α-quartz SiO2 [P3221], F on O's site next to P on Si's site, charge +1, spin 1/2, about C1 symmetry, nucleus: O with 2 Si at 1.61 to 1.62 Å, 3.32 Å from the atom with the most spin; HSE06 (remark: this charge is never the stable one); principal ¹⁷O hyperfine value (smallest in size) -1.82 MHz; principal ¹⁷O hyperfine value (middle in size) -1.87 MHz; principal ¹⁷O hyperfine value (largest in size) -5.09 MHz; core-polarization part of the isotropic ¹⁷O hyperfine coupling 0.59 MHz
ferroelectric orthorhombic HfO₂, vacancy–C complex (V_{O}–C_{O}), charge -1, spin 1/2, on the O site with 3 Hf at a mean 2.10 Å and the O site with 4 Hf at a mean 2.18 Å, about C1 symmetry, nucleus: O with 3 Hf at 2.03 to 2.15 Å, 3.24 Å from the atom with the most spin; HSE06 (remark: this charge is never the stable one; the electron may be partly the host's own); principal ¹⁷O hyperfine value (smallest in size) -11.7 MHz; principal ¹⁷O hyperfine value (middle in size) -11.9 MHz; principal ¹⁷O hyperfine value (largest in size) -22.5 MHz; core-polarization part of the isotropic ¹⁷O hyperfine coupling 2.56 MHz